Calculated properties

PdCu2Ag (Cmmm); DFT (r2SCAN); plasma frequency ωp 6.82 eV; rms Fermi velocity ⟨v_F²⟩^(1/2) 9.76 ×10⁵ m/s; ρλ 10.5 ×10⁻¹⁶ Ω m²; smallest intraband plasma frequency 6.41 eV; maximum Drude plasma frequency 7.50 eV; figure of merit ρλ along the optimal transport axis 9.09 ×10⁻¹⁶ Ω m²
Y6Ni2Ga (Immm); DFT (r2SCAN); plasma frequency ωp 1.64 eV; rms Fermi velocity ⟨v_F²⟩^(1/2) 1.63 ×10⁵ m/s; ρλ 33.5 ×10⁻¹⁶ Ω m²; smallest intraband plasma frequency 1.52 eV; maximum Drude plasma frequency 1.83 eV; figure of merit ρλ along the optimal transport axis 28.6 ×10⁻¹⁶ Ω m²
BaMg12Au6 (R-3m); DFT (r2SCAN); plasma frequency ωp 4.10 eV; rms Fermi velocity ⟨v_F²⟩^(1/2) 6.18 ×10⁵ m/s; ρλ 19.2 ×10⁻¹⁶ Ω m²; smallest intraband plasma frequency 4.08 eV; maximum Drude plasma frequency 4.13 eV; figure of merit ρλ along the optimal transport axis 19.1 ×10⁻¹⁶ Ω m²
Sc3RhAl3Sn2 (P-62m); DFT (r2SCAN); plasma frequency ωp 2.89 eV; rms Fermi velocity ⟨v_F²⟩^(1/2) 4.54 ×10⁵ m/s; ρλ 27.4 ×10⁻¹⁶ Ω m²; smallest intraband plasma frequency 2.88 eV; maximum Drude plasma frequency 2.92 eV; figure of merit ρλ along the optimal transport axis 24.3 ×10⁻¹⁶ Ω m²
Y2Zn3Ge (Fmmm); DFT (r2SCAN); plasma frequency ωp 3.51 eV; rms Fermi velocity ⟨v_F²⟩^(1/2) 4.09 ×10⁵ m/s; ρλ 17.7 ×10⁻¹⁶ Ω m²; smallest intraband plasma frequency 2.96 eV; maximum Drude plasma frequency 3.99 eV; figure of merit ρλ along the optimal transport axis 13.4 ×10⁻¹⁶ Ω m²
Sr2SnGeSe5 (Cmc21); r²SCAN+rVV10; plasma frequency ωp 1.37 eV; rms Fermi velocity ⟨v_F²⟩^(1/2) 3.36 ×10⁵ m/s; ρλ 96.3 ×10⁻¹⁶ Ω m²; smallest intraband plasma frequency 1.11 eV; maximum Drude plasma frequency 1.74 eV; figure of merit ρλ along the optimal transport axis 63.9 ×10⁻¹⁶ Ω m²
AgGe2As3 (Cc); DFT (r2SCAN); plasma frequency ωp 1.02 eV; rms Fermi velocity ⟨v_F²⟩^(1/2) 4.16 ×10⁵ m/s; ρλ 215 ×10⁻¹⁶ Ω m²; smallest intraband plasma frequency 0.81 eV; maximum Drude plasma frequency 1.32 eV; figure of merit ρλ along the optimal transport axis 130 ×10⁻¹⁶ Ω m²
CaAu4Ga4 (P42/nmc); DFT (r2SCAN); plasma frequency ωp 4.78 eV; rms Fermi velocity ⟨v_F²⟩^(1/2) 7.06 ×10⁵ m/s; ρλ 16.2 ×10⁻¹⁶ Ω m²; smallest intraband plasma frequency 3.77 eV; maximum Drude plasma frequency 5.22 eV; figure of merit ρλ along the optimal transport axis 13.7 ×10⁻¹⁶ Ω m²
Ca3Ir4Al7 (C2/m); DFT (r2SCAN); plasma frequency ωp 3.74 eV; rms Fermi velocity ⟨v_F²⟩^(1/2) 4.92 ×10⁵ m/s; ρλ 18.3 ×10⁻¹⁶ Ω m²; smallest intraband plasma frequency 2.81 eV; maximum Drude plasma frequency 4.93 eV; figure of merit ρλ along the optimal transport axis 10.8 ×10⁻¹⁶ Ω m²
AuF5 (C2/c); r²SCAN+rVV10; plasma frequency ωp 2.90 eV; rms Fermi velocity ⟨v_F²⟩^(1/2) 3.32 ×10⁵ m/s; ρλ 29.3 ×10⁻¹⁶ Ω m²; smallest intraband plasma frequency 0.83 eV; maximum Drude plasma frequency 4.86 eV; figure of merit ρλ along the optimal transport axis 13.5 ×10⁻¹⁶ Ω m²
Sr2MnRh4As3 (P-4m2); DFT (r2SCAN); plasma frequency ωp 2.13 eV; rms Fermi velocity ⟨v_F²⟩^(1/2) 2.64 ×10⁵ m/s; ρλ 33.0 ×10⁻¹⁶ Ω m²; smallest intraband plasma frequency 1.18 eV; maximum Drude plasma frequency 2.47 eV; figure of merit ρλ along the optimal transport axis 24.9 ×10⁻¹⁶ Ω m²
YCu2Sb2O4Se2 (I4/mmm); r²SCAN+rVV10; plasma frequency ωp 2.03 eV; rms Fermi velocity ⟨v_F²⟩^(1/2) 3.75 ×10⁵ m/s; ρλ 45.7 ×10⁻¹⁶ Ω m²; smallest intraband plasma frequency 0.58 eV; maximum Drude plasma frequency 2.45 eV; figure of merit ρλ along the optimal transport axis 31.6 ×10⁻¹⁶ Ω m²
Y8SeS3 (R-3m); r²SCAN+rVV10; plasma frequency ωp 2.22 eV; rms Fermi velocity ⟨v_F²⟩^(1/2) 3.01 ×10⁵ m/s; ρλ 33.8 ×10⁻¹⁶ Ω m²; smallest intraband plasma frequency 2.21 eV; maximum Drude plasma frequency 2.22 eV; figure of merit ρλ along the optimal transport axis 31.9 ×10⁻¹⁶ Ω m²
Y5Si2Se2 (Cmce); DFT (r2SCAN); plasma frequency ωp 2.11 eV; rms Fermi velocity ⟨v_F²⟩^(1/2) 2.54 ×10⁵ m/s; ρλ 30.4 ×10⁻¹⁶ Ω m²; smallest intraband plasma frequency 1.83 eV; maximum Drude plasma frequency 2.35 eV; figure of merit ρλ along the optimal transport axis 25.2 ×10⁻¹⁶ Ω m²
antiperovskite Fe3RhN; DFT (r2SCAN); plasma frequency ωp 3.35 eV; rms Fermi velocity ⟨v_F²⟩^(1/2) 2.82 ×10⁵ m/s; ρλ 14.2 ×10⁻¹⁶ Ω m²; transport spin polarization Pt -10 %
Ti5VRh6 (Immm); DFT (r2SCAN); plasma frequency ωp 2.76 eV; rms Fermi velocity ⟨v_F²⟩^(1/2) 2.68 ×10⁵ m/s; ρλ 19.4 ×10⁻¹⁶ Ω m²; smallest intraband plasma frequency 2.38 eV; maximum Drude plasma frequency 3.20 eV; figure of merit ρλ along the optimal transport axis 13.2 ×10⁻¹⁶ Ω m²